When NiPdAs6 [C2/m] is calculated with r²SCAN, the average Bader volume per Ni atom is 12.2 Å3, the average Bader volume per Pd atom is 17.7 Å3 and the average Bader volume per As atom is 20.5 Å3.
When RbKBa2Br6 [R3] is calculated with r²SCAN+rVV10, the average Bader volume per Rb atom is 29.0 Å3, the average Bader volume per K atom is 22.3 Å3, the average Bader volume per Ba atom is 28.8 Å3 and the average Bader volume per Br atom is 47.1 Å3.
When La2Ni2Pt5In [P4/mbm] is calculated with r²SCAN, the average Bader volume per La atom is 18.4 Å3, the average Bader volume per Ni atom is 11.3 Å3, the average Bader volume per Pt atom is 20.4 Å3 and the average Bader volume per In atom is 17.0 Å3.
When SrLaNi2Sn4 [Amm2] is calculated with r²SCAN, the average Bader volume per Sr atom is 19.5 Å3, the average Bader volume per La atom is 24.1 Å3, the average Bader volume per Ni atom is 17.4 Å3 and the average Bader volume per Sn atom is 28.3 Å3.
When EuYbInS4 [Pnma] is calculated with r²SCAN+rVV10, the average Bader volume per Eu atom is 19.4 Å3, the average Bader volume per Yb atom is 15.0 Å3, the average Bader volume per In atom is 19.2 Å3 and the average Bader volume per S atom is 32.8 Å3.
When Ti2Mo [Pnma] is calculated with r²SCAN, the average Bader volume per Ti atom is 11.9 Å3 and the average Bader volume per Mo atom is 25.3 Å3.
When TlAg2NiF8 [P2/m] is calculated with r²SCAN+U, the average Bader volume per Tl atom is 16.0 Å3, the average Bader volume per Ag atom is 17.0 Å3, the average Bader volume per Ni atom is 9.0 Å3 and the average Bader volume per F atom is 14.7 Å3.
We ran r²SCAN+U on Fe9Al15O32 [C2] and found that its average Bader volume per Fe atom is 10.6 Å3, its average Bader volume per Al atom is 3.2 Å3 and its average Bader volume per O atom is 12.6 Å3.
When LaAu2Ga3 [P6/mmm] is calculated with r²SCAN, the average Bader volume per La atom is 22.5 Å3, the average Bader volume per Au atom is 22.2 Å3 and the average Bader volume per Ga atom is 17.4 Å3.
We ran r²SCAN on K2LaIO6 [Fm-3m] and found that its average Bader volume per K atom is 18.2 Å3, its average Bader volume per La atom is 18.2 Å3, its average Bader volume per I atom is 8.3 Å3 and its average Bader volume per O atom is 15.0 Å3.
We ran r²SCAN on Sc4PdCu3 [P4/mmm] and found that its average Bader volume per Sc atom is 11.4 Å3, its average Bader volume per Pd atom is 24.9 Å3 and its average Bader volume per Cu atom is 22.3 Å3.
We ran r²SCAN on Sc6PN2S3 [C2/m] and found that its average Bader volume per Sc atom is 10.1 Å3, its average Bader volume per P atom is 24.2 Å3, its average Bader volume per N atom is 16.2 Å3 and its average Bader volume per S atom is 23.7 Å3.
We ran r²SCAN on Pd3CuAs [P21/m] and found that its average Bader volume per Pd atom is 15.7 Å3, its average Bader volume per Cu atom is 11.3 Å3 and its average Bader volume per As atom is 14.7 Å3.
When GaV2Te4 [C2/m] is calculated with r²SCAN+rVV10, the average Bader volume per Ga atom is 18.5 Å3, the average Bader volume per V atom is 12.0 Å3 and the average Bader volume per Te atom is 34.3 Å3.
When Sc3Zn4In2 [C2/m] is calculated with r²SCAN, the average Bader volume per Sc atom is 12.5 Å3, the average Bader volume per Zn atom is 20.2 Å3 and the average Bader volume per In atom is 27.1 Å3.
When C6H20N2S6 [P2/c] is calculated with r²SCAN+rVV10, the average Bader volume per C atom is 9.3 Å3, the average Bader volume per H atom is 6.0 Å3, the average Bader volume per N atom is 8.8 Å3 and the average Bader volume per S atom is 29.0 Å3.
When C12H9BrN4O [P-1] is calculated with r²SCAN+rVV10, the average Bader volume per C atom is 9.5 Å3, the average Bader volume per H atom is 5.8 Å3, the average Bader volume per O atom is 16.8 Å3, the average Bader volume per N atom is 14.6 Å3 and the average Bader volume per Br atom is 34.7 Å3.
We ran r²SCAN+rVV10 on C30H36N2O2 [P-1] and found that its average Bader volume per C atom is 9.3 Å3, its average Bader volume per H atom is 6.3 Å3, its average Bader volume per O atom is 17.5 Å3 and its average Bader volume per N atom is 13.3 Å3.
We ran r²SCAN+rVV10 on La6Sn2AsTe3 [C2/m] and found that its average Bader volume per La atom is 24.7 Å3, its average Bader volume per Sn atom is 44.0 Å3, its average Bader volume per As atom is 37.8 Å3 and its average Bader volume per Te atom is 44.0 Å3.
When BaIrCuGa2 [P4/mmm] is calculated with r²SCAN, the average Bader volume per Ba atom is 27.4 Å3, the average Bader volume per Ir atom is 25.5 Å3, the average Bader volume per Cu atom is 20.1 Å3 and the average Bader volume per Ga atom is 20.4 Å3.
When Al2Si2O5(OH)4 [Cc] is calculated with r²SCAN+rVV10, the average Bader volume per Al atom is 3.2 Å3, the average Bader volume per H atom is 2.4 Å3, the average Bader volume per Si atom is 2.7 Å3 and the average Bader volume per O atom is 15.5 Å3.
We ran r²SCAN on LaTiSn [P4/nmm] and found that its average Bader volume per La atom is 27.5 Å3, its average Bader volume per Ti atom is 16.3 Å3 and its average Bader volume per Sn atom is 38.0 Å3.
When Rb2Al2Sb3 [C2/m] is calculated with r²SCAN+rVV10, the average Bader volume per Rb atom is 29.6 Å3, the average Bader volume per Al atom is 12.2 Å3 and the average Bader volume per Sb atom is 51.1 Å3.
When HfNiP2 [P4/nmm] is calculated with r²SCAN, the average Bader volume per Hf atom is 12.4 Å3, the average Bader volume per Ni atom is 10.4 Å3 and the average Bader volume per P atom is 16.9 Å3.
We ran r²SCAN on ZrNiCu [Cmcm] and found that its average Bader volume per Zr atom is 14.1 Å3, its average Bader volume per Ni atom is 16.0 Å3 and its average Bader volume per Cu atom is 14.1 Å3.
When LaZn3Si2 [C2/m] is calculated with r²SCAN, the average Bader volume per La atom is 22.2 Å3, the average Bader volume per Zn atom is 15.9 Å3 and the average Bader volume per Si atom is 20.5 Å3.
We ran r²SCAN on CaMn3Ge2 [P63/mmc] and found that its average Bader volume per Ca atom is 14.6 Å3, its average Bader volume per Mn atom is 14.7 Å3 and its average Bader volume per Ge atom is 26.5 Å3.
We ran r²SCAN on PrRh2Si2 [I4/mmm] and found that its average Bader volume per Pr atom is 18.9 Å3, its average Bader volume per Rh atom is 18.8 Å3 and its average Bader volume per Si atom is 14.7 Å3.
We ran r²SCAN on AuGe5Se4 [I4/mmm] and found that its average Bader volume per Au atom is 24.5 Å3, its average Bader volume per Ge atom is 17.5 Å3 and its average Bader volume per Se atom is 25.3 Å3.
When Zn4Al3 [P-1] is calculated with r²SCAN, the average Bader volume per Zn atom is 16.2 Å3 and the average Bader volume per Al atom is 13.9 Å3.
We ran r²SCAN+rVV10 on C13H17BCl2N2 [Cc] and found that its average Bader volume per C atom is 10.2 Å3, its average Bader volume per H atom is 6.4 Å3, its average Bader volume per B atom is 2.5 Å3, its average Bader volume per N atom is 11.1 Å3 and its average Bader volume per Cl atom is 31.2 Å3.
We ran r²SCAN on CrRhPt2 [I-4m2] and found that its average Bader volume per Cr atom is 9.5 Å3, its average Bader volume per Rh atom is 14.5 Å3 and its average Bader volume per Pt atom is 16.8 Å3.